Simulation summary

cleavage of boron from surface-bound BBB, with B2 and B both staying adsorbed, on C54-TiSi$_2$(111) terminated by silicon was studied in optB88-vdW//rev-vdW-DF2 (remark: the same calculation in rev-vdW-DF2 missed its lab check; the surface itself rearranges; only an estimate, as no saddle converged), where its activation energy from the adsorbed reactant equals 0.59 eV.

Within PBEsol (partly with r2SCAN force constants) + T-matrix and Boltzmann transport, C on In's site in bixbyite In2O3 in Ia-3 (C2-symmetric In site, charge +1, C relaxed off the site, like an interstitial beside a vacancy, no free-carrier scattering, 1e20 defects/cm³) (remark: the same calculation in r2SCAN missed its lab check on dopants that give free carriers; rough, as an atom is too loosely held to be harmonic) is found to have a lattice thermal conductivity at 300 K with defect scattering from the mass difference only of 12.2 W/m-K.

Within r2SCAN meta-GGA, an In atom (neighbours O at 2.13, 2.19, 2.21 and 2.33 Å; H at 1.80 Å; nearest metal Zn at 3.07 Å; 1.8 Å from the defect) at interstitial H (charge -1; as H on metal; nearest metals In at 1.8 Å, In at 2.0 Å, Zn at 3.0 Å, Zn at 3.0 Å and Zn at 3.2 Å) in amorphous indium gallium zinc oxide with an atomic ratio of In:Ga:Zn = 1:1:4 (remark: not checked against measurements; a learned potential made the glass; usually not the lowest form at this charge; includes a lasting rearrangement of the glass; without the cell's charged background, about 0.2 eV higher per unit of positive charge; with the core hole its sign may differ) is found to have an In 1s BE shift (initial state only) vs. mean In BE of the defect-free film of 0.44 eV and an In 1s BE shift (initial state only, same atom, defective minus pristine) of 0.05 eV.

Within scalar-relativistic r2SCAN, an isolated neutral In–In atom pair (lowest state identified, spin-unrestricted SCF) is found to have a ⟨S²⟩(R = 2.4 Å) of 2.01 and a ⟨S²⟩(R = 2.6 Å) of 2.01.

the IrCl(CO)3 + AlCl2 → Ir(CO)3 + AlCl3 reaction with all species adsorbed on Al/Ir-terminated IrAl(110) was studied in optB88-vdW//rev-vdW-DF2 (remark: the same calculation in rev-vdW-DF2 missed its lab check; only an estimate, as no saddle converged; the top lies below the separated reactants or products), where its activation energy relative to the separately adsorbed reactants equals -0.02 eV.

Within ωB97M-V//r2SCAN+rVV10, the reaction N-Hf(NMe2)3* + N2H4 → N-Hf(NMe2)2(NHNH2)* + HNMe2 (co-reactant's ligand exchange; following N-H* + Hf(NMe2)4 → N-Hf(NMe2)3* + HNMe2; the grafted Hf is bonded to one NH and one NH2 of the surface) on β-Si$_3$N$_4$(0001), surface coverage 6.0 NH$_2$ nm⁻² and 6.0 NH nm⁻² (cell cross-section 1.50 nm² parallel to the surface) (remark: not checked against measurements) is found to have an E$_{ads}$ of the unreacted molecule (negative = bound) of -0.87 eV, an overall reaction energy, from separated reactants to separated products of -0.14 eV, a reaction energy at the most stable site found, from separated reactants to separated products of -0.33 eV, a reaction energy ΔE, separated reactants → adsorbed products (before desorption) of -0.65 eV and an E$_{des}$ (product) of 0.51 eV.

interstitial H in amorphous In-Ga-Zn oxide (In:Ga:Zn = 4:1:1) (174-atom sample no. 3) was studied in r2SCAN + transition-state theory (remark: a learned potential made the glass; the activation energy is too high, to judge by measurements), where its log10 of the defect diffusivity in cm²/s, charge +1, 100 °C equals -19.1, its log10 of the defect diffusivity in cm²/s, charge +1, 200 °C equals -15.3, its log10 of the defect diffusivity in cm²/s, charge +1, 300 °C equals -12.8 and its log10 of the defect diffusivity in cm²/s, charge +1, 400 °C equals -11.1.

Within harmonic transition-state theory on optB88-vdW//rev-vdW-DF2, Mo(NH$_2$)(CO)$_2$* → Mo(NH)(CO)$_2$* + H* on the Mo/N-terminated β-Mo$_2$N(001) surface (remark: the same calculation in rev-vdW-DF2 missed its lab check on barriers) is found to have a common logarithm of the rate constant of the back reaction in s⁻¹ per site, at 300 °C and unit coverages of 0.2.

the reaction Cu(acac)2* → Cu(CH3C(O)CHC(CH2)O)(acac)* + H* on Al-terminated θ-CuAl2(001) precovered with 3.8 CH3 per nm² (1.83 nm² cell, acac: acetylacetonate) was studied in rev-vdW-DF2 (remark: this method missed its lab check on clean surfaces' barriers; the surface itself rearranges; the search may have missed a lower arrangement of the layer; the clean surface's value is doubtful), where its ΔΔE_TS (covered − clean, each vs. gas phase) equals -0.04 eV.

Within r2SCAN+rVV10//rev-vdW-DF2, the dissociation of adsorbed Ta(NH$_2$)(HF) to adsorbed Ta(NH$_2$) and HF on N-terminated ε-TaN(10$\bar{1}$1) (remark: the same calculation in rev-vdW-DF2 missed its lab check; freeing the products takes more than this barrier; a reactant or product has no intact minimum) is found to have an activation energy from the adsorbed reactant of 0.28 eV.

Within r2SCAN meta-GGA, an H atom (neighbours Zn at 1.60 Å (which has 2 O), In at 2.01 Å (5 O); nearest O at 2.81 and 2.82 Å) at an O vacancy holding one H (charge 0; as H on metal; the missing O was bonded to 2 In, 1 Ga and 1 Zn; nearest metals Zn at 1.6 Å, In at 2.1 Å, In at 2.7 Å, Ga at 3.2 Å and Zn at 3.5 Å) in low-density amorphous structure of InGaZnO$_4$ at 5.53 grams per cubic centimetre (remark: a learned potential made the glass; this form is never the stable one in HSE06) is found to have a spin-up minus spin-down s-electron count in the atomic PAW sphere of 0.052 electrons.

Within r2SCAN ΔSCF on r2SCAN+rVV10 geometries, a Mo atom (in ClH3MoO3; bonded to 3 O and Cl, and to 2 O of the surface) of the adsorbed product of the step O-MoCl2(OH)2* + H2O → O-MoCl(OH)3* + HCl (earlier: MoCl5 binds at O-H and loses Cl as HCl, then H2O replaces the grafted group's Cl with OH, releasing HCl (twice)) on OH-terminated α-cristobalite SiO$_2$(101) bearing 4.9 single Si–OH groups per square nanometer (adsorbed at an areal density of 0.61/nm²) (remark: not checked against measurements; the product may have lower forms; about the mean of a spin-split line; functionals disagree widely; less sure for a transition metal in a compound) is found to have a core-level Mo 3d5/2 binding-energy shift (relative to Mo bonded to 6 C in gaseous hexacarbonylmolybdenum) of 3.17 eV, an initial-state part of the Mo 3d5/2 shift (relative to Mo bonded to 6 C in gaseous hexacarbonylmolybdenum) of 3.29 eV and a final-state (screening) part of the Mo 3d5/2 shift (relative to Mo bonded to 6 C in gaseous hexacarbonylmolybdenum) of -0.12 eV.

An O atom (bonded to 2 In and 2 Zn at 1.98 to 2.19 Å) in amorphous In-Zn oxide (In:Zn = 2:1) (defect-free, quenched sample 2) was studied in r2SCAN meta-GGA (remark: such values missed their lab check; a learned potential made the glass), where its ¹⁷O quadrupole coupling constant (C_Q) equals 2.10 MHz and its η$_Q$ equals 0.49.

Within CCSD(T)//ωB97X-D3(BJ), ZrF$_4$ + HI → ZrF$_3$I + HF (gas-phase protonolysis) (remark: the same calculation in ωB97M-V missed its lab check on activation energies; the saddle lies below the separated products; its basis overbinds saddles with such heavy atoms, so the barrier is probably too low) is found to have an activation enthalpy ΔH‡ at 298 K for the singlet pathway from isolated reactants of 28.8 kJ/mol.

Within r2SCAN-D4//ωB97X-D3(BJ), Cl atom elimination from CrCl$_2$ upon gas-phase electron capture to leave the CrCl⁻ anion (remark: not checked against measurements; a ground state's spin is unsure) is found to have a thermodynamic threshold (T = 0 K) of 2.65 eV.

Interstitial Ti in hexagonal La2O3 in P-3m1 was studied in r2SCAN with HSE06 band edges (remark: a lower state may be missing; less sure for a partly filled d or f shell; r2SCAN misplaces the host's 4f levels; an unsure finite-size correction; the host's gap may be too narrow), where its charge-state transition level (2+/4+) referenced to the VBM equals 3.05 eV and its charge-state transition level (2+/4+) under the CBM equals 2.23 eV.

The reaction O-H* + RuCpEt(CO)2 → O-Ru(C5H5)(CO)2* + C2H6 (RuCpEt(CO)2 = dicarbonyl(cyclopentadienyl)(ethyl)ruthenium) on O-covered TiN(111) (1 ML O in the sites the next N layer would occupy), 1/3 of the O carrying H (cell footprint 0.93 nm²) was studied in r2SCAN+rVV10, where its length of the new Ru-O bond in the product equals 2.22 Å.

Within r2SCAN with half a core hole, the mean spectrum of 8 random O atoms in amorphous indium gallium zinc oxide with an atomic ratio of In:Ga:Zn = 3:1:2 (melt-quench model no. 1, without defects, 1 eV smearing, energy calibration from the experimental ZnO peak position) (remark: not checked against measurements; a learned potential made the glass) is found to have an O K-edge absorption cross section at the 1st of 2 peaks of 0.96 Mb and an O K-edge absorption cross section at the 2nd of 2 peaks of 0.86 Mb.

Within ωB97M-V/SMD//B3LYP-D4, Ga-P bond oxidation in an aqueous medium with H$_2$O$_2$ as the oxidizing agent (GaP represented by a GaCl$_2$(H$_2$O)-PH$_2$ cluster) (3 extra explicit H2O, [etchant] = 1 M, multistep oxidation pathway) (remark: this method missed its lab check; probably too high, as this functional overestimates saddles with a long O-O bond; includes the metal's uptake of water; the metal may hold too few waters) is found to have a Gibbs energy of the first transition state relative to the separated reactants (P-O forms, O-O breaks and H transfer, 25 °C) of 109.0 kJ/mol.

Within harmonic transition-state theory on optB88-vdW//rev-vdW-DF2, the dissociation of adsorbed AlHCl$_2$ into adsorbed AlHCl and Cl on Ru(0001) (remark: the same calculation in rev-vdW-DF2 missed its lab check on barriers; the saddle is mainly another motion than the bond's breaking) is found to have a log10 k$_{fwd}$ (s⁻¹) at 200 °C of 11.3, a log10 k$_{fwd}$ (s⁻¹) at 300 °C of 11.5, a log10 k$_{fwd}$ (s⁻¹) at 400 °C of 11.6, a common logarithm of the rate constant of the back reaction in s⁻¹ per site, at 300 °C and unit coverages of 9.1 and a log10 of the reactive sticking coefficient at 300 °C of 0.0.

InAgLi$_2$ in #216 was studied in LAK (remark: not checked against measurements), where its ballistic-limit conductance per cross-sectional area, current crossing the (001) plane equals 0.782 ×10¹⁵ S/m², its ballistic-limit conductance per cross-sectional area, current crossing the (110) plane equals 0.760 ×10¹⁵ S/m², its ballistic-limit conductance per cross-sectional area, current crossing the (111) plane equals 0.786 ×10¹⁵ S/m² and its average Sharvin conductance per unit area over all plane orientations equals 0.776 ×10¹⁵ S/m².

$\mathrm{Cr_{Al}}$ in corundum (Al$_2$O$_3$) (charge 0, spin 3/2, about C3 symmetry, nucleus: Al with 6 O at 1.84 to 1.98 Å, 3.26 Å from the atom with the most spin, mean of 3 alike) was studied in r2SCAN on HSE06 geometries (remark: the isotropic part lacks core polarization), where its ²⁷Al isotropic hyperfine coupling constant equals 3.23 MHz and its ²⁷Al anisotropic hyperfine constant b (A∥ = a + 2b) equals 0.69 MHz.

Within ωB97M-V//ωB97X-D3(BJ), the reaction ZrCl(OH)(g) + e⁻ → ZrCl⁺(g) + OH(g) + 2e⁻ (remark: not checked against measurements; a ground state's spin is unsure) is found to have a thermodynamic threshold (T = 0 K) of 12.19 eV.

the gas-phase oxidative addition of H$_2$O to Rh(CH$_2$CHCH$_2$)(CO)$_2$ to form RhH(CH$_2$CHCH$_2$)(OH)(CO)$_2$ was studied in ωB97X-D3(BJ), where its first reactant's Hirshfeld charge on rhodium equals 0.16 e, its separation between the O and H atoms of the second reactant's reacting bond equals 0.96 Å, its Mayer bond order (MBO) of the reactive O–H bond in the second reactant equals 1.00 and its O Hirshfeld charge (reactant 2) equals -0.33 e.

Within HSE06 hybrid DFT, $\mathrm{Mg_{i}}$ in anatase TiO$_2$ (minimum-energy geometry along the jump path) (remark: not checked against measurements) is found to have a ΔV$_{rel}$ (q = +2, E$_F$ = E$_V$) of 7.2 Å3 and a relaxation volume in charge state +2 with the Fermi level at the conduction band minimum of 6.8 Å3.

An O atom (bonded to 2 Ga and 1 Zn; to 2 Ga and 2 Zn without the defect; 3.46 Å from the defect) at an O vacancy holding one H (charge -1; as H on metal; the missing O was bonded to 1 Ga and 3 Zn; nearest metals Zn at 1.5 Å, Zn at 1.6 Å, Zn at 1.8 Å, Zn at 2.0 Å and Zn at 3.3 Å) in a-GaZnO (Ga:Zn = 1:2) was studied in r2SCAN meta-GGA (remark: not checked against measurements; a learned potential made the glass; metals trap two of the electrons, and in HSE06 such forms are almost never as stable as charge +1; without the cell's charged background, about 0.2 eV higher per unit of positive charge; with the core hole its sign may differ), where its O 1s BE shift (initial state only) vs. mean O BE of the defect-free film equals -0.04 eV and its O 1s BE shift (initial state only, same atom, defective minus pristine) equals -0.06 eV.

$\mathrm{Ta_{Al}}$ in Al$_3$YN$_4$ in #8 (ordered compound, not a random alloy, Wyckoff site 2a, 4 × N at d$_{avg}$ = 1.95 Å) was studied in r2SCAN meta-GGA (remark: the spin is unsure), where its number of unpaired electrons in the +2 charge state equals 0.0, its number of unpaired electrons in the +1 charge state equals 1, its number of unpaired electrons in the 0 charge state equals 0.0 and its Ta site-projected magnetic moment inside the PAW augmentation sphere, defect charge +1 equals 0.47 μB.

TiO$_2$:Si (rutile, 1 Si_Ti in 8 f.u.) ((101) epi layer, fully strained to MoO$_2$, sp. gr. P1, a, b, c directions of the ideal rutile cell) was studied in r2SCAN+rVV10 (remark: not checked against measurements; the cell is polar, so this may be a frozen ferroelectric's response; undoped rutile TiO2 comes out much too soft; includes local shifts around the defects), where its polarization P from ionic displacements and formal charges equals 5.1 μC cm⁻².

Within HSE06 hybrid DFT, Ge on Ga's site next to a vacancy of N in wurtzite GaN in P63mc (in its lowest form at each charge) (remark: not checked against measurements) is found to have a thermodynamic transition level ε(+1/0) relative to the valence band maximum at a hydrostatic volumetric strain of -1.5% of 2.491 eV, a thermodynamic transition level ε(+1/0) relative to the valence band maximum at a hydrostatic volumetric strain of +1.5% of 2.498 eV, a defect level E(+1/0) − E$_v$, (001) biaxial strain of -2% of 2.194 eV, a defect level E(+1/0) − E$_v$, (001) biaxial strain of +2% of 2.620 eV, a Fermi level above E$_V$ at which the stable charge state changes between +1 and 0, for the lowest-energy defect orientation at -1% strain under uniaxial stress along [100] of 2.408 eV and a Fermi level above E$_V$ at which the stable charge state changes between +1 and 0, for the lowest-energy defect orientation at +1% strain under uniaxial stress along [100] of 2.506 eV.

Within LAK on r2SCAN geometries, an O atom (bonded to 4 In at 2.06 to 2.54 Å) in a-InGaO (In:Ga = 3:1) (pristine, quenched model 3) (remark: such values missed their lab check; a learned potential made the glass) is found to have a ¹⁷O quadrupole coupling constant (C_Q) of 1.67 MHz.

Within rev-vdW-DF2, the dissociation of cyclo[C(CH$_3$)CH$_2$CH$_2$CH$_2$CH]* into cyclo[C(CH$_3$)CH$_2$CH$_2$CHCH]* and H* on the Si-terminated PtSi(011) surface (axes b < a < c) (remark: not checked against measurements) is found to have a reaction energy for separately adsorbed reactants and products of -0.11 eV.

gaseous SiH3(SMe) (name: (methanethiolato)silane) was studied in CCSD(T)//ωB97X-D3(BJ) (remark: not checked against measurements), where its vertical ionization potential equals 9.29 eV and its IE_ad equals 8.99 eV.